Calculated properties

BaCaF4 in Cmcm was studied in PET-MAD-S 1.6 (machine-learned potential), where its Hill shear modulus equals 21.25 GPa, its isotropic Young's modulus in the Voigt–Reuss–Hill (VRH) scheme equals 55.29 GPa, its ν (Hill average) equals 0.301, its polycrystalline longitudinal sound velocity equals 4.451 km/s, its isotropic aggregate V_S equals 2.374 km/s and its Debye temperature derived from elastic moduli equals 298.0 K.
Within RS-DDH, rutile MgF2 in P42/mnm, tetragonal is found to have a calculated band gap of 12.73 eV. Experimentally, it has a band gap of 12.0 eV.
Within WC, IrAlCu6 in P4/mmm, tetragonal (remark: doubtful: it includes the strain energy of another functional's geometry) is found to have a formation enthalpy of -0.05 eV/atom.
Within HSE, LaIrGa3 in I4mm is found to have a cell volume per atom of 20.0 Å3/atom.
Heusler VRu2Si (5 GPa) was studied in LAK (remark: not the ground state), where its net magnetic moment μ equals 0.25 μ_B/atom.
Ta2GaB in R3m, rhombohedral was studied in r²SCAN (remark: without LO-TO splitting), where its highest Γ-point phonon frequency equals 705 cm-1.
Mg4PbSiO8 in P3m1, trigonal was studied in WC (remark: doubtful: it includes the strain energy of another functional's geometry), where its formation enthalpy equals -2.29 eV/atom.
Within GGA-PBEsol, Pb3MgSnTe5 in R3m, rhombohedral is found to have a calculated band gap of 0.43 eV.
Within GGA-PBEsol, RbBeSb in P-6m2, hexagonal (remark: doubtful) is found to have a static dielectric constant κ of 10.4.
VNbP2 in P-3m1, trigonal was studied in r²SCAN, where its resistivity ρ at 300 K equals 32.7 μΩ cm.
Cs2WO2S2 in C2/c, monoclinic (-2.25% (001) biaxial strain, out-of-plane dimension fixed) was studied in r2SCAN+rVV10+SOC, where its elastic strain energy equals 5.156 meV atom⁻¹ and its half-trace of the in-plane stress tensor (compression negative) equals -1.410 GPa.
Within GGA-PBEsol, Lu2Hf2O7 in C2/m, monoclinic is found to have a compression modulus of 116 GPa.